Computed values

Within r2SCAN+U, MnGa3O6 [Ibca] is found to have a formation energy of -2.11 eV per atom.
Within DFT (HSE06), Cu2 Hf1 Ni1 O6 [No. 146] (start: HSE06) is found to have a band gap of the HSE06 run from which G0W0 starts of 1.68 eV.
Ag1 Ge1 Sn2 Ta2 Ti1 Zn1 [No. 75] was studied in r²SCAN, where its volume equals 18.6 Å³ per atom.
Within r²SCAN, the (102) surface of Ba1 La1 O6 V2 [No. 123] is found to have a work function of 3.83 eV.
Br1 Ca9 Cl1 Cs2 S9 [No. 123] was studied in r²SCAN, where its density equals 2.86 g/cm³, its energy above competing phases equals 71 meV/atom and its cohesive energy equals 4.57 eV/atom.
Co4Sn5 [Cmcm] was studied in r²SCAN (remark: the magnetic order is undecided), where its net magnetic moment equals 0.00 μB per atom.
Te3 Ti1 [No. 11] was studied in r2SCAN+rVV10, where its density equals 6.56 g/cm³, its energy above competing phases equals 40 meV/atom, its cohesive energy equals 3.69 eV/atom and its states at Fermi level equals 0.34 per eV per atom.
Within rev-vdW-DF2, Bi2 Sb2 Te3 [No. 166] is found to have a calculated band gap of 0.00 eV.